Simulation summary

hydroxylated α-Al<sub>2</sub>O<sub>3</sub>(0001) surface with 15.3 bridging OH groups per nm², Zr atom (in a molecule with no bond to the surface; bonded to 3 N and 5 C) of intact adsorbed ZrCp(NMe2)3, adsorbed at an areal density of 0.73/nm² by r²SCAN ΔSCF on r²SCAN+rVV10 geometries (remark: not checked against measurements; less sure for a transition metal in a compound) -> core-electron binding-energy shift, Zr 3d5/2, relative to Zr bonded to 3 N and 5 C in ZrCp(NMe2)3 gas -0.86 eV, initial-state part of the Zr 3d5/2 shift (relative to Zr bonded to 3 N and 5 C in gaseous ZrCp(NMe2)3) -0.17 eV, final-state (screening) part of the Zr 3d5/2 shift (relative to Zr bonded to 3 N and 5 C in gaseous ZrCp(NMe2)3) -0.69 eV
GaN(0001) with OH on three in four of the top Ga atoms and H<sub>2</sub>O on the rest, recoil ejection of H2O from the surface, single trajectory, recoil energy 2.574 eV, whole H<sub>2</sub>O group kicked along the outward surface normal, 1 O–Ga bond to the surface, group's O atom 0.52 Å below the topmost atom, 1.05 nm² cell, 0 K by r²SCAN molecular dynamics (remark: may be off, as the trajectory didn't conserve energy well) -> perpendicular kinetic energy E<sub>⊥</sub> of H<sub>2</sub>O at 10.3 fs 1.88 eV, perpendicular kinetic energy E<sub>⊥</sub> of H<sub>2</sub>O at 23.8 fs 1.16 eV, perpendicular kinetic energy E<sub>⊥</sub> of H<sub>2</sub>O at 38.8 fs 0.86 eV, perpendicular kinetic energy E<sub>⊥</sub> of H<sub>2</sub>O at 56.8 fs 0.65 eV, perpendicular kinetic energy E<sub>⊥</sub> of H<sub>2</sub>O at 76.3 fs 0.52 eV
RuAl (ruthenium aluminide) (Pm-3m), freestanding 1.04-nm-thick (100)-oriented thin film, 7 atomic layers, Al-terminated on both sides, ordered Cl adlayer of 5.6 atoms/nm² on the top surface, T = 300 K, transport along [010], projected onto atomic spheres by DFT (r2SCAN) -> ballistic conductance projected onto the Cl adsorbate, normalized to the total 0.8 %
hexagonal lanthana (P-3m1), Ge–F complex (Ge<sub>La</sub>–F<sub>O</sub>), charge +2, on the O site with 6 La at 2.73 Å, atom: Ge with 4 O at 1.78 to 1.81 Å, part of the defect by HSE06 ΔSCF on r²SCAN geometries (remark: such values missed their lab check) -> Ge 2p core-level shift with respect to Ge_La in the +1 charge state 0.07 eV
adsorbate-free Ru(0001), band of the bend of CH bonded to two C and two Ru (mixed with the bend of CH bonded to two C and Ru; C-C stretch of CH bonded to two C and Ru; the 2nd highest in wavenumber of 3 such; one mode per cell) at the reacting site after the step RuCp2 → C10H9Ru* + H* (RuCp2 dissociates at a C-H bond of a ring), lateral cell size 1.0 nm² by rev-vdW-DF2 (remark: such values missed their lab check in r2SCAN+rVV10; the product may have lower forms) -> harmonic vibrational wavenumber ν̃ 1022 cm-1
Ge–Se bond oxidation in GeH<sub>2</sub>(OH)-SeGeH<sub>3</sub> (GeSe cluster model) by aqueous H<sub>2</sub>O<sub>2</sub>, stepwise oxidation mechanism, 3 additional explicit waters, etchant concentration 1 mol/L by r²SCAN-D4/SMD//B3LYP-D4 (remark: this method missed its lab check) -> Gibbs free energy of the reactant complex relative to the separated reactants at 25 °C 16.6 kJ/mol, Gibbs energy of TS1 with respect to the separated reactants at 25 °C, step with Se-O bond formation, O-O bond scission and 2 H transfers 71.6 kJ/mol, Gibbs energy of the first intermediate relative to the separated reactants (with the bond whole after the oxidant has split, 25 °C) -93.7 kJ/mol, ΔG(separated reactants → TS2) at 25 °C with 2 H transfers in TS2 -90.6 kJ/mol, Gibbs energy of the second intermediate relative to the separated reactants (with the bond whole after the oxidant has split, 25 °C) -113.8 kJ/mol, Gibbs energy of the third transition state relative to the separated reactants (Ge-O forms, Ge-Se breaks and H transfer, 25 °C) -96.8 kJ/mol
Mn interstitial in a-Al<sub>2</sub>O<sub>3</sub>, defect charge +3, E<sub>F</sub> at mid-gap, mean over cells (lowest-energy site in each) by HSE06 on r²SCAN geometries (remark: not checked against measurements; a learned potential made the glass; the glass settled further in some cells) -> incorporation energy relative to an isolated Mn atom -1.88 eV
6-atom W cluster on θ-TaN(0001) with a full layer of NH in the sites of the next N by DFT (PBEsol) (remark: an idealized termination; the same calculation in r2SCAN+rVV10 missed its lab check; reactions weren't searched for, so a lower one may exist) -> energy difference E(surface bonds broken) − E(lowest intact form) -8.48 eV
H<sub>2</sub>O<sub>2</sub>-induced Hf–N bond breaking without O–O dissociation at an oxidized hafnium nitride surface in water (cluster model: HfF<sub>3</sub>-NHHf(OH)<sub>3</sub>), with 3 extra explicit water molecules and 1 M etchant, route where the new group first attaches to the metal by ωB97M-V/C-PCM//B3LYP-D4 (remark: this method missed its lab check; the metal has fewer neighbors than in many solids, so may react far more easily than its film; the metal may hold too few waters; ωB97M-V's barriers on metals are below measured ones; forms with a further bridge, which can be much lower, were left out) -> free energy of activation ΔG<sub>act</sub> (25 °C, max. rise from reactants or any prior minimum) 79.0 kJ/mol, log10 of the Eyring rate constant per bond (s⁻¹) at 25 °C and 1 M etchant -1.0
freestanding 10-cation-layer (010) slab cleaved from bulk C2/m β-Ga<sub>2</sub>O<sub>3</sub>, indexed in a 12.2 × 3.0 × 5.8 Å basis, double-sided H<sub>2</sub>O adsorption, 2 per side per 69 Å² cell by r²SCAN+rVV10 (remark: not checked against measurements) -> surface excess stress parallel to the cell edge of length 5.81 Å (positive values indicate tension) -0.02 N/m, surface stress f<sub>⊥</sub> (perpendicular to the 5.81 Å cell edge, positive for tension) 0.93 N/m, absolute value of the shear surface stress τ<sub>xy</sub> with x parallel to the 5.81 Å lattice vector 0.45 N/m
a-Ga-Zn-O (cation ratio Ga:Zn = 5:1), O atom (bonded to 2 Ga and 1 Zn; 3.86 Å from the defect) at an O vacancy holding one H (charge -1; as H on metal; the missing O was bonded to 3 Ga; nearest metals Ga at 1.8 Å, Ga at 1.8 Å, Ga at 1.9 Å, Zn at 3.6 Å and Ga at 3.6 Å) by HSE06 on r²SCAN geometries (remark: such values missed their lab check; a learned potential made the glass; metals trap two of the electrons; the sign means little, as η is near 1) -> ¹⁷O QCC (C_Q) 5.22 MHz
reaction Mo(N(CH<sub>3</sub>)<sub>2</sub>)4(g) + 2 SiH<sub>3</sub>CH<sub>3</sub>(g) → MoSi<sub>2</sub>(s) + 4 CH<sub>3</sub>NCH<sub>2</sub>(g) + 4 H<sub>2</sub>(g) + 2 CH<sub>4</sub>(g) by optB88-vdW//rev-vdW-DF2 (remark: this method missed its lab check, putting depositions too far uphill) -> electronic energy of reaction 1.50 eV, Gibbs free energy of reaction at 200 °C and 1 bar partial pressure of each gas -3.48 eV, Gibbs free energy of reaction at 300 °C and 1 bar partial pressure of each gas -4.38 eV, Gibbs free energy of reaction at 400 °C and 1 bar partial pressure of each gas -5.28 eV
otherwise clean InAs(110), reaction PH3(g) + Cl* → PH2* + HCl(g) (exchange with a surface group; the molecule's H atom bonds to the surface group's Cl atom, and the rest of the molecule stays on the surface) at a surface In atom, a neighbouring As bears H, 1.57 nm² cell by ωB97M-V//r²SCAN+rVV10 (remark: not checked against measurements; no saddle was found; the barrier may be largely the molecule's release from another site) -> activation barrier relative to the adsorbed state 1.99 eV
AbA BcB-stacked Janus bilayer WSSe (S-W-Se/Se-W-S), under +2% biaxial strain, stacking listed bottom to top, anions in uppercase by r²SCAN+rVV10 (remark: not checked against measurements) -> valence band edge E<sub>v</sub> at the zone centre relative to the vacuum above the top surface -5.722 eV, wavefunction weight on layer 1 from the bottom at the valence band edge E<sub>v</sub> 44 %, wavefunction weight on layer 2 from the bottom at the valence band edge E<sub>v</sub> 56 %, energy of the conduction band bottom at K with the top-side vacuum level set to zero -4.557 eV, proportion of the conduction-band-edge state localised in layer 1 from the bottom 100 %, proportion of the conduction-band-edge state localised in layer 2 from the bottom 0.00 %
elementary step CH<sub>2</sub>CHCCCHCHC* + O* → CHCHCCCHCHC* + OH* on Ir(100) by rev-vdW-DF2 (remark: this method missed its lab check) -> activation energy relative to the separately adsorbed reactants 1.10 eV
C (carbon) (Fd-3m), Cd substitutional (Cd<sub>C</sub>), spin magnetic moments of 1 and 0 μB in charge states -1 and -2, respectively by DD-r²SCAN -> (-/2-) defect level above the top of the valence band 3.66 eV, (-/2-) defect level below the bottom of the conduction band 1.93 eV
F on O's site in amorphous In-Ga-Zn oxide (In:Ga:Zn = 2:1:1), at an O site originally bonded to Ga at 1.86 Å, Ga at 1.90 Å, In at 2.05 Å by DFT (r2SCAN) (remark: a learned potential made the glass; not checked against measurements; one site in one model; includes a lasting rearrangement of the glass) -> Fermi level, counted upwards from the conduction band minimum, at which the ion takes two electrons and parts into a neutral O vacancy and a distant ion (charge +1) 0.59 eV
Ti2CN (I41/amd), Bi on C's site, an ordered alloy by PBEsol on r²SCAN geometries (remark: not checked against measurements) -> Bi impurity formation energy, referenced to bulk Bi and diamond 9.92 eV
hydroxyl-covered anatase TiO<sub>2</sub>(001) with a terminal OH density of 4.7 × 10¹⁴ cm⁻², surface O atom (bonded to Ti, and to Ta of the adsorbate; accepting an H bond from O; 0.3 Å above the adsorbate-free surface's top heavy atom) beside reacted Ta(NMe2)5 (turned into C10H31N5Ta (with H from the slab, on O)), adsorbed at an areal density of 0.78/nm² by HSE06 ΔSCF on r²SCAN+rVV10 geometries (remark: its lab check passed, but had no case like this; the real surface's full reconstruction is left out; other products may be lower) -> O 1s binding energy (referenced to the vacuum level of the adsorbate-free surface, calibrated to one measured line) 535.32 eV, O 1s BE shift from the substrate signal -0.44 eV
reaction Ni(tmeda)Cl2* → NiCl2* + tmeda* on Al/Ni-terminated NiAl(110) precovered with 3.0 CH3CH(CH2)CH3 per nm², 1.64 nm² cell, tmeda: tetramethylethylenediamine by harmonic transition-state theory on optB88-vdW//rev-vdW-DF2 (remark: the same calculation in rev-vdW-DF2 missed its lab check on clean surfaces' barriers; the path may rise further; only an estimate, as no saddle converged; may be too fast, as any rise to the separated fragments isn't counted) -> lg(k<sub>fwd</sub>/s⁻¹) at 200 °C 5.0, lg(k<sub>fwd</sub>/s⁻¹) at 300 °C 6.3, lg(k<sub>fwd</sub>/s⁻¹) at 400 °C 7.2
unsupported 6-cation-layer (001) slab cleaved from ferroelectric o-ZrO<sub>2</sub> (Pca21), polar c axis, 1×2 cell, 2 OH⁻ on the P+ face and 2 H⁺ on the P− face, 2 Gd_Zr + 1 V_O per 53 Å² cell, Gd in the outermost cation layer of the P+ face by one-shot HSE06 on r²SCAN+rVV10 orbitals and geometries (remark: the same calculation in r2SCAN+rVV10 missed its lab check; includes a lasting rearrangement of the host; the doped film is only metastable with the dopants in the middle; includes a rearrangement of a face with the dopants in the middle) -> segregation energy E<sub>seg</sub> relative to the centre of the film (negative if favourable) -0.161 eV per Gd
gas-phase abstraction Ru(EtCp)2 + F → Ru(cyclo[C(CHCH3)CHCHCHCH])(EtCp) + HF by r²SCAN-D4//ωB97X-D3(BJ) (remark: the same calculation in ωB97M-V missed its lab check on transition metals' reaction enthalpies) -> ΔH<sub>rxn</sub> at 298 K -203.8 kJ/mol
α-cristobalite SiO2(101) with 4.9 single silanols per nm², band of the O-H stretch of OH bonded to Si (one mode per cell) at the reacting site before the step O-SiMe3* + WF6 → O-WF5* + SiMe3F (earlier: SiMe3(NMe2) binds at O-H and loses NMe2 as HNMe2), 1.6 nm² cell by rev-vdW-DF2 (remark: not checked against measurements) -> per-cell infrared absorption intensity for light polarized normal to the surface 28 km/mol
adsorbate-free Co(0001), C atom (in CH3; bonded to 3 H, and to 3 Co of the surface) of reacted ZnMe2 (split into CH3Zn (on Co) and CH3 (on Co)), adsorbed at an areal density of 1.19/nm² by RPBE ΔSCF on r²SCAN+rVV10 geometries (remark: not checked against measurements; other products may be lower) -> ΔBE(C 1s) + Φ(adsorbate-free surface), relative to C coordinated to 3 H and one Zn in gaseous ZnMe2 -0.90 eV
the gas-phase oxidative addition Rh(CH2CHCH2)(CO) + SiH2Cl2 → Rh(CH2CHCH2)(SiH2Cl)Cl(CO) by r²SCAN-D4//ωB97X-D3(BJ) (remark: the same calculation in ωB97M-V missed its lab check on activation energies; part of the path wasn't followed, so the barrier may be higher; a lower saddle may exist) -> singlet TS enthalpy relative to isolated reactants (T = 298 K) -70.9 kJ/mol
InSb:Mg (F-43m, N_Mg = 9.0×10²⁰ cm⁻³, 6.25% of In sites), regular array of uncharged dopant atoms, r2SCAN+rVV10-optimized cell of the undoped host, spin-orbit effects omitted by HSE06 on r²SCAN geometries (remark: not checked against measurements) -> E<sub>VBM</sub> − E<sub>F</sub> 0.299 eV, Fermi level position below the conduction band minimum 0.733 eV
zircon (ZrSiO<sub>4</sub>), H–F complex (H<sub>i</sub>–F<sub>O</sub>), charge 0, C1 symmetry, local vibrational mode: the 2nd highest of 4, a bend or wag of H across its bond to Si by HSE06 at r²SCAN's lattice -> ω<sub>harm</sub> 1366 cm-1
the reaction CH3C(CH2)N* → CH3CN* + CH2* on Si-terminated CoSi2(111) precovered with 5.4 N per nm², 1.12 nm² cell by optB88-vdW//rev-vdW-DF2 (remark: the same calculation in rev-vdW-DF2 missed its lab check on clean surfaces' barriers; the layer has a lower arrangement that the search missed; the barrier may be too high, as the path starts above the reactants' lowest state; the surface itself rearranges; may include a further rebuilding of the surface; the layer is metastable) -> transition-state destabilization relative to the clean surface, both energies referenced to the gas (positive = less stable) -0.05 eV
gas-phase protolysis YCp3 + HI → YCp2I + CpH by PW6B95-D3(BJ)//ωB97X-D3(BJ) (remark: the same calculation in ωB97M-V missed its lab check on activation energies) -> singlet TS enthalpy relative to isolated reactants (T = 298 K) -12.5 kJ/mol
CN adlayer/Al-terminated D0₂₃-ZrAl<sub>3</sub>(110), simulation cell of 1.47 nm² in the surface plane by rev-vdW-DF2 (remark: the surface itself rearranges; at best metastable in rev-vdW-DF2; may be far too high, as forms that rebuild the surface were set aside) -> Φ at 10.2 adsorbates per nm² 5.72 eV, average Bader charge per adsorbate at a coverage of 10.2 nm⁻² -1.98 e
a-In-Ga-O (cation ratio In:Ga = 3:1), O atom (neighbours In at 2.03 Å (which has 4 O), In at 2.11 Å (5 O), In at 2.13 Å (6 O); 3.08 Å from the defect) at an O vacancy (charge +2; the missing O was bonded to 2 In and 1 Ga; nearest metals Ga at 2.0 Å, In at 2.5 Å, In at 3.0 Å, In at 3.2 Å and Ga at 3.4 Å) by r²SCAN ΔSCF (remark: not checked against measurements; a learned potential made the glass; includes a lasting rearrangement of the glass; without the cell's charged background, about 0.2 eV higher per unit of positive charge) -> O 1s core-level binding energy shift relative to the O average in the defect-free film -0.36 eV
4H-silicon carbide, Si-site vanadium complexed with C-site F, 4H polytype, charge +1, spin 3/2, on the hexagonal site of C and the quasi-cubic site of Si, about C1 symmetry, nucleus: Si with 4 C at 1.87 to 1.89 Å, 5.31 Å from the atom with the most spin by r²SCAN on HSE06 geometries (remark: this charge is never the stable one; a state with opposed spins is lower; the ground state is unsure; the isotropic part lacks core polarization) -> Si-29 contact hyperfine constant -15.3 MHz, anisotropic part b of the silicon-29 hyperfine interaction (where A∥ = a + 2b) -1.20 MHz